Simulation summary

ZrO2 (space group P42/nmc) | r2SCAN (remark: doubtful: it includes the strain energy of another functional's geometry) | energy relative to the Pca21 phase: 10.07 meV atom⁻¹